Relaxed structures from a DFT study of the C vacancy at the Frank partial of interstitial type in C (Fd-3m)

They can include metastable forms and reference structures, such as a clean host or a free molecule. Learned potentials proposed many of the starting structures, and made any amorphous part.

The defect in the dipole's cell (C623, charge -2), relaxed in r2SCAN:
623
Lattice="13.1884 -13.3421 0.0001 13.2961 13.3421 0.0001 0 0 10.0687" pbc="T T T"
C 16.672 -8.161 0.003
C 16.704 -6.637 0.026
C 12.286 -6.46 0.006
C 18.187 -6.272 0.047
C 9.332 -6.065 0
C 13.765 -5.961 0.019
C 9.318 -4.499 0.024
C 13.783 -4.418 0.043
C 19.703 -4.381 0.049
C 10.8 -3.912 0.041
C 18.284 2.037 0.03
C 15.315 3.945 0.024
C 12.342 4.425 0.04
C 16.79 4.558 0
C 12.348 5.966 0.018
C 13.823 6.475 0.001
C 9.409 6.617 0.031
C 9.433 8.145 0.012
C 18.218 -4.717 0.06
C 15.28 -3.953 0.058
C 19.74 -2.83 0.101
C 15.312 -2.379 0.084
C 10.794 -2.343 0.072
C 7.786 -1.936 0.08
C 16.818 -1.913 0.112
C 12.305 -1.814 0.077
C 12.314 -0.247 0.1
C 13.815 0.262 0.093
C 13.825 1.832 0.067
C 9.325 1.917 0.121
C 10.829 2.387 0.088
C 15.326 2.375 0.051
C 6.37 2.735 0.09
C 10.847 3.951 0.06
C 6.425 4.311 0.07
C 7.903 4.676 0.067
C 7.928 6.234 0.051
C 16.754 -0.246 0.151
C 9.335 0.304 0.184
C 7.855 -0.168 0.29
C 18.156 0.36 0.36
C 5.324 -0.898 1.009
C 3.868 -0.72 1.076
C 3.858 0.714 1.098
C 22.144 0.723 1.148
C 20.669 0.908 1.102
C 12.974 -12.577 1.174
C 15.841 -10.586 1.209
C 11.57 -10.53 1.204
C 12.995 -10.01 1.213
C 8.629 -8.689 1.221
C 13.008 -8.495 1.237
C 10.087 -8.064 1.234
C 14.471 -8.016 1.249
C 7.137 -6.289 1.238
C 7.119 -4.737 1.241
C 4.116 -3.127 1.19
C 21.943 -3.122 1.243
C 23.427 -2.756 1.224
C 5.548 -2.383 1.181
C 23.515 -1.25 1.187
C 22.148 -0.71 1.166
C 2.521 1.258 1.15
C 24.883 1.275 1.176
C 20.535 2.424 1.185
C 4.152 3.111 1.226
C 21.97 3.151 1.198
C 18.992 4.794 1.232
C 18.974 6.339 1.233
C 16.033 6.566 1.246
C 16.012 8.091 1.227
C 13.088 8.503 1.236
C 17.47 8.721 1.215
C 13.089 10.018 1.212
C 14.51 10.542 1.195
C 14.474 12.076 1.161
C 13.088 12.585 1.174
C 17.392 -8.734 1.26
C 18.915 -6.868 1.309
C 10.074 -6.531 1.256
C 14.495 -6.495 1.273
C 15.979 -6.067 1.288
C 11.547 -5.96 1.27
C 20.418 -4.969 1.309
C 16.012 -4.52 1.309
C 11.547 -4.413 1.294
C 17.495 -4.111 1.323
C 8.572 -4.027 1.286
C 13.044 -3.892 1.306
C 17.597 -2.519 1.34
C 8.541 -2.413 1.327
C 13.057 -2.336 1.33
C 19.099 -2.259 1.339
C 10.046 -1.829 1.341
C 14.572 -1.837 1.341
C 11.574 1.847 1.347
C 16.074 1.878 1.315
C 13.083 2.35 1.327
C 17.56 2.545 1.268
C 13.085 3.905 1.302
C 8.624 4.082 1.334
C 17.529 4.105 1.256
C 14.574 4.436 1.284
C 10.114 4.503 1.315
C 5.698 4.924 1.308
C 14.565 5.983 1.263
C 10.134 6.053 1.293
C 11.616 6.493 1.275
C 7.203 6.83 1.311
C 11.63 8.016 1.252
C 8.713 8.714 1.27
C 14.564 -0.26 1.361
C 10.072 -0.235 1.405
C 11.572 0.276 1.371
C 16.044 0.257 1.37
C 7.087 2.088 1.42
C 8.588 2.493 1.371
C 7.121 0.433 1.664
C 18.481 0.417 2.057
C 5.727 -0.065 2.158
C 20.133 0.19 2.333
C 4.629 1.047 2.345
C 13.655 -12.065 2.432
C 3.349 -2.723 2.436
C 3.24 -1.238 2.366
C 21.356 -1.058 2.417
C 1.847 -0.751 2.404
C 24.22 -0.75 2.429
C 1.84 0.757 2.412
C 24.21 0.76 2.423
C 22.812 1.249 2.404
C 12.41 12.073 2.434
C 13.7 -10.528 2.465
C 10.849 -10.034 2.466
C 15.146 -10.049 2.474
C 15.189 -8.551 2.503
C 10.83 -8.527 2.489
C 16.673 -8.16 2.521
C 12.283 -7.986 2.5
C 7.871 -6.727 2.498
C 16.706 -6.635 2.544
C 12.288 -6.458 2.524
C 9.333 -6.063 2.518
C 13.768 -5.958 2.536
C 9.319 -4.498 2.541
C 6.382 -4.307 2.488
C 6.322 -2.753 2.476
C 21.228 -2.542 2.502
C 18.36 2.04 2.457
C 4.86 2.515 2.478
C 22.728 2.741 2.452
C 19.783 2.82 2.462
C 15.325 3.941 2.547
C 19.734 4.363 2.483
C 16.797 4.554 2.522
C 21.186 5.081 2.485
C 12.349 5.966 2.536
C 16.776 6.107 2.508
C 13.824 6.475 2.519
C 9.408 6.617 2.549
C 18.241 6.772 2.493
C 13.818 8 2.498
C 9.433 8.145 2.528
C 18.216 8.303 2.481
C 10.911 8.548 2.508
C 15.266 8.547 2.482
C 10.941 10.05 2.483
C 15.234 10.049 2.457
C 12.381 10.534 2.467
C 18.188 -6.267 2.566
C 18.221 -4.709 2.58
C 13.789 -4.414 2.559
C 19.7 -4.364 2.596
C 10.801 -3.911 2.558
C 15.294 -3.947 2.57
C 19.745 -2.801 2.575
C 15.34 -2.371 2.588
C 10.796 -2.343 2.589
C 7.786 -1.936 2.598
C 16.887 -1.905 2.591
C 12.31 -1.814 2.593
C 16.937 -0.283 2.561
C 12.322 -0.249 2.619
C 13.835 0.26 2.611
C 13.839 1.829 2.588
C 9.326 1.917 2.638
C 10.83 2.387 2.606
C 15.348 2.368 2.572
C 6.37 2.735 2.608
C 10.848 3.951 2.578
C 6.425 4.312 2.588
C 12.343 4.425 2.559
C 7.903 4.677 2.585
C 7.928 6.235 2.569
C 9.335 0.304 2.702
C 7.855 -0.168 2.807
C 5.324 -0.898 3.526
C 3.868 -0.72 3.593
C 22.197 -0.711 3.648
C 3.857 0.714 3.615
C 22.182 0.731 3.633
C 20.718 0.926 3.611
C 12.977 -12.576 3.688
C 15.841 -10.586 3.726
C 11.571 -10.529 3.719
C 12.996 -10.008 3.729
C 8.631 -8.686 3.741
C 4.116 -3.128 3.707
C 23.434 -2.757 3.737
C 5.548 -2.383 3.699
C 23.543 -1.254 3.679
C 2.521 1.259 3.667
C 24.888 1.276 3.688
C 20.535 2.426 3.72
C 4.152 3.111 3.743
C 21.969 3.155 3.721
C 16.013 8.089 3.745
C 17.471 8.72 3.733
C 13.09 10.018 3.728
C 14.511 10.542 3.711
C 14.475 12.076 3.676
C 13.09 12.585 3.687
C 17.393 -8.733 3.777
C 13.01 -8.493 3.754
C 10.088 -8.062 3.752
C 14.473 -8.014 3.766
C 18.916 -6.867 3.827
C 10.075 -6.53 3.773
C 14.497 -6.491 3.79
C 7.138 -6.29 3.756
C 15.985 -6.06 3.805
C 11.548 -5.96 3.787
C 20.419 -4.97 3.831
C 7.119 -4.738 3.759
C 16.018 -4.508 3.827
C 11.549 -4.412 3.81
C 17.511 -4.096 3.843
C 8.572 -4.027 3.804
C 13.047 -3.891 3.821
C 21.946 -3.126 3.761
C 8.542 -2.413 3.845
C 13.064 -2.335 3.842
C 14.591 -1.839 3.848
C 16.136 1.847 3.825
C 13.09 2.347 3.842
C 17.619 2.45 3.787
C 13.088 3.903 3.819
C 17.553 4.071 3.767
C 14.579 4.433 3.802
C 10.114 4.503 3.833
C 18.999 4.787 3.752
C 5.698 4.925 3.825
C 14.567 5.98 3.781
C 10.134 6.053 3.81
C 18.976 6.335 3.752
C 11.617 6.493 3.792
C 16.036 6.563 3.764
C 7.205 6.829 3.832
C 11.63 8.016 3.769
C 13.088 8.503 3.752
C 8.715 8.713 3.788
C 17.57 -2.495 3.874
C 10.047 -1.829 3.858
C 14.621 -0.269 3.853
C 10.073 -0.235 3.921
C 16.192 0.248 3.857
C 11.577 0.275 3.886
C 11.578 1.846 3.863
C 7.087 2.088 3.937
C 8.588 2.493 3.888
C 8.624 4.082 3.852
C 19.069 -2.116 3.952
C 7.121 0.433 4.181
C 19.139 -0.646 4.398
C 5.727 -0.066 4.675
C 20.402 0.016 4.792
C 13.655 -12.065 4.949
C 3.239 -1.238 4.883
C 21.498 -1.053 4.922
C 1.847 -0.751 4.921
C 24.23 -0.75 4.943
C 1.84 0.757 4.929
C 24.222 0.76 4.937
C 4.628 1.047 4.862
C 22.83 1.248 4.914
C 13.701 -10.527 4.982
C 10.852 -10.034 4.983
C 15.147 -10.048 4.991
C 10.831 -8.527 5.006
C 15.189 -8.549 5.02
C 16.674 -8.158 5.038
C 12.283 -7.987 5.018
C 7.873 -6.726 5.017
C 12.287 -6.46 5.04
C 9.333 -6.062 5.035
C 6.382 -4.308 5.005
C 6.322 -2.753 4.993
C 3.349 -2.723 4.953
C 21.253 -2.534 5.024
C 4.86 2.516 4.995
C 22.734 2.739 4.968
C 19.772 2.812 4.996
C 19.739 4.363 5.008
C 16.806 4.529 5.037
C 21.187 5.082 5.005
C 16.781 6.095 5.023
C 13.825 6.474 5.035
C 18.242 6.768 5.01
C 13.818 8 5.014
C 9.435 8.145 5.046
C 18.216 8.301 4.999
C 10.913 8.548 5.025
C 15.266 8.547 4.999
C 15.234 10.049 4.974
C 10.945 10.05 5
C 12.385 10.534 4.984
C 12.416 12.073 4.95
C 16.707 -6.632 5.061
C 18.19 -6.264 5.083
C 13.766 -5.96 5.053
C 18.224 -4.702 5.1
C 9.32 -4.498 5.058
C 13.784 -4.42 5.076
C 19.705 -4.357 5.115
C 15.281 -3.955 5.089
C 10.802 -3.911 5.075
C 19.76 -2.795 5.141
C 15.313 -2.393 5.112
C 10.798 -2.343 5.104
C 7.786 -1.936 5.114
C 16.811 -1.937 5.136
C 12.314 -1.814 5.106
C 12.332 -0.25 5.126
C 13.857 0.259 5.116
C 13.849 1.824 5.096
C 18.377 2.072 5.058
C 10.831 2.386 5.122
C 15.362 2.354 5.08
C 6.369 2.735 5.125
C 10.849 3.95 5.094
C 15.333 3.93 5.058
C 6.425 4.312 5.105
C 12.344 4.424 5.074
C 7.903 4.677 5.103
C 12.35 5.965 5.052
C 7.928 6.235 5.088
C 9.409 6.617 5.067
C 16.84 -0.343 5.186
C 9.336 0.304 5.217
C 9.326 1.916 5.154
C 7.855 -0.168 5.324
C 18.314 -0.026 5.316
C 5.324 -0.899 6.043
C 3.867 -0.72 6.111
C 3.857 0.714 6.133
C 20.763 0.89 6.098
C 12.978 -12.577 6.207
C 15.84 -10.586 6.244
C 11.572 -10.53 6.237
C 12.997 -10.009 6.247
C 4.116 -3.128 6.224
C 5.547 -2.383 6.216
C 23.571 -1.257 6.213
C 22.245 -0.713 6.181
C 22.218 0.726 6.159
C 2.52 1.259 6.185
C 24.89 1.276 6.208
C 20.544 2.397 6.223
C 21.972 3.145 6.237
C 17.471 8.72 6.249
C 13.091 10.018 6.246
C 14.511 10.542 6.229
C 14.476 12.076 6.194
C 13.092 12.586 6.207
C 8.631 -8.693 6.258
C 17.393 -8.732 6.294
C 13.009 -8.494 6.271
C 10.088 -8.065 6.27
C 14.472 -8.014 6.283
C 18.916 -6.865 6.345
C 10.075 -6.532 6.29
C 14.495 -6.492 6.307
C 7.138 -6.291 6.274
C 15.982 -6.063 6.323
C 11.547 -5.961 6.304
C 7.119 -4.738 6.277
C 16.01 -4.513 6.346
C 11.547 -4.414 6.328
C 8.572 -4.028 6.321
C 13.042 -3.894 6.339
C 21.953 -3.123 6.28
C 23.444 -2.759 6.26
C 16.106 1.846 6.344
C 17.598 2.458 6.317
C 4.152 3.111 6.26
C 13.088 3.902 6.333
C 17.543 4.071 6.308
C 14.579 4.43 6.314
C 10.114 4.502 6.349
C 18.996 4.783 6.273
C 5.698 4.925 6.342
C 14.567 5.979 6.294
C 10.135 6.052 6.327
C 18.975 6.333 6.272
C 11.617 6.493 6.308
C 16.036 6.56 6.278
C 7.204 6.832 6.349
C 11.631 8.016 6.286
C 16.013 8.089 6.26
C 13.089 8.503 6.269
C 8.718 8.715 6.307
C 20.419 -4.962 6.35
C 17.5 -4.102 6.366
C 17.541 -2.51 6.405
C 8.542 -2.413 6.361
C 13.056 -2.337 6.362
C 10.048 -1.829 6.374
C 14.569 -1.843 6.372
C 14.584 -0.267 6.387
C 10.074 -0.235 6.435
C 16.09 0.238 6.406
C 11.578 0.275 6.399
C 11.578 1.846 6.376
C 13.09 2.346 6.354
C 8.589 2.492 6.405
C 8.625 4.08 6.368
C 19.036 -2.128 6.488
C 7.087 2.087 6.454
C 7.121 0.432 6.698
C 18.993 -0.449 6.784
C 5.727 -0.066 7.192
C 20.361 0.059 7.26
C 3.239 -1.238 7.402
C 21.461 -1.051 7.425
C 1.846 -0.751 7.441
C 1.839 0.756 7.449
C 4.628 1.047 7.379
C 22.834 1.247 7.441
C 13.653 -12.065 7.469
C 13.7 -10.528 7.501
C 10.852 -10.034 7.502
C 15.146 -10.049 7.509
C 15.189 -8.55 7.537
C 10.832 -8.528 7.524
C 12.282 -7.987 7.535
C 7.87 -6.731 7.533
C 6.382 -4.308 7.522
C 6.322 -2.753 7.51
C 3.349 -2.723 7.47
C 21.243 -2.53 7.537
C 24.238 -0.751 7.472
C 24.225 0.759 7.464
C 4.859 2.515 7.512
C 22.736 2.738 7.488
C 19.777 2.778 7.512
C 19.728 4.344 7.521
C 21.185 5.072 7.521
C 16.776 6.103 7.54
C 18.24 6.771 7.527
C 13.818 8 7.53
C 18.215 8.303 7.515
C 10.914 8.547 7.543
C 15.265 8.548 7.515
C 10.947 10.049 7.52
C 15.233 10.049 7.491
C 12.387 10.534 7.504
C 12.42 12.073 7.476
C 16.673 -8.159 7.555
C 16.705 -6.633 7.578
C 12.286 -6.46 7.558
C 18.189 -6.266 7.601
C 9.332 -6.066 7.552
C 13.765 -5.961 7.571
C 18.218 -4.705 7.618
C 9.318 -4.5 7.575
C 13.781 -4.419 7.594
C 19.695 -4.351 7.63
C 15.278 -3.954 7.609
C 10.8 -3.912 7.592
C 15.304 -2.386 7.636
C 10.794 -2.343 7.622
C 7.787 -1.936 7.631
C 12.306 -1.815 7.626
C 12.318 -0.249 7.646
C 13.823 0.259 7.639
C 13.833 1.828 7.614
C 18.329 1.985 7.605
C 10.83 2.386 7.638
C 15.339 2.364 7.597
C 6.369 2.734 7.641
C 10.848 3.95 7.61
C 15.322 3.937 7.575
C 6.425 4.311 7.621
C 12.343 4.424 7.59
C 16.795 4.546 7.556
C 7.903 4.675 7.618
C 12.349 5.965 7.568
C 7.929 6.231 7.602
C 13.824 6.474 7.551
C 9.41 6.616 7.583
C 9.436 8.145 7.564
C 19.741 -2.771 7.666
C 16.805 -1.924 7.668
C 16.788 -0.293 7.728
C 9.336 0.304 7.734
C 9.326 1.916 7.671
C 7.855 -0.168 7.84
C 18.245 0.176 7.889
C 5.324 -0.898 8.56
C 3.868 -0.72 8.628
C 3.857 0.714 8.65
C 20.739 0.9 8.626
C 12.974 -12.577 8.73
C 4.116 -3.127 8.741
C 5.547 -2.383 8.732
C 23.549 -1.256 8.73
C 22.209 -0.714 8.699
C 22.194 0.724 8.677
C 2.52 1.258 8.702
C 24.883 1.275 8.732
C 20.539 2.403 8.746
C 14.51 10.542 8.747
C 14.474 12.076 8.716
C 13.088 12.585 8.73
C 15.84 -10.587 8.761
C 11.571 -10.531 8.757
C 12.996 -10.01 8.765
C 8.63 -8.693 8.775
C 17.392 -8.734 8.811
C 13.009 -8.495 8.789
C 10.087 -8.066 8.787
C 14.471 -8.015 8.801
C 10.074 -6.533 8.807
C 14.495 -6.493 8.825
C 7.137 -6.292 8.789
C 15.98 -6.064 8.841
C 11.546 -5.962 8.821
C 7.118 -4.738 8.793
C 11.545 -4.414 8.845
C 8.572 -4.028 8.838
C 21.948 -3.123 8.797
C 23.437 -2.759 8.775
C 17.562 2.479 8.837
C 4.151 3.11 8.777
C 21.972 3.146 8.755
C 17.533 4.082 8.813
C 14.572 4.436 8.832
C 18.991 4.783 8.784
C 14.564 5.983 8.812
C 10.134 6.052 8.844
C 18.973 6.334 8.784
C 11.617 6.493 8.826
C 16.032 6.567 8.795
C 11.631 8.016 8.804
C 16.011 8.092 8.777
C 13.089 8.503 8.787
C 8.715 8.712 8.82
C 17.47 8.721 8.766
C 13.09 10.018 8.765
C 18.916 -6.87 8.86
C 20.418 -4.977 8.859
C 16.008 -4.513 8.864
C 17.496 -4.105 8.883
C 13.04 -3.894 8.858
C 17.538 -2.502 8.923
C 8.541 -2.413 8.879
C 13.051 -2.338 8.881
C 10.046 -1.829 8.892
C 14.561 -1.84 8.894
C 14.555 -0.261 8.908
C 11.57 0.276 8.919
C 16.037 0.257 8.931
C 11.573 1.847 8.895
C 16.071 1.863 8.864
C 13.081 2.35 8.874
C 8.589 2.492 8.922
C 13.083 3.905 8.851
C 8.624 4.081 8.885
C 10.114 4.503 8.866
C 5.698 4.923 8.858
C 7.205 6.825 8.857
C 19.029 -2.135 9.007
C 10.071 -0.235 8.954
C 7.087 2.087 8.971
C 7.121 0.433 9.215
C 18.964 -0.401 9.39
C 5.727 -0.065 9.709
C 20.327 0.066 9.809
C 3.24 -1.238 9.919
C 4.629 1.047 9.897
C 13.654 -12.066 9.986
C 13.7 -10.528 10.018
C 10.85 -10.037 10.019
C 15.146 -10.049 10.026
C 10.83 -8.529 10.041
C 7.87 -6.729 10.049
C 6.382 -4.307 10.039
C 6.322 -2.753 10.027
C 3.349 -2.723 9.988
C 21.232 -2.54 10.047
C 21.422 -1.053 9.95
C 1.847 -0.751 9.958
C 24.211 -0.75 9.994
C 1.84 0.756 9.965
C 24.203 0.758 9.987
C 22.801 1.242 9.969
C 4.86 2.515 10.029
C 22.73 2.736 10.007
C 19.768 2.801 10.022
C 19.724 4.355 10.034
C 21.184 5.077 10.036
C 18.24 6.772 10.042
C 13.817 8 10.049
C 18.215 8.304 10.031
C 15.265 8.548 10.033
C 15.233 10.049 10.009
C 10.941 10.051 10.037
C 12.381 10.534 10.022
C 12.405 12.073 9.996
C 15.188 -8.552 10.054
C 12.282 -7.988 10.052
C 16.773 6.109 10.054
C 10.911 8.549 10.061
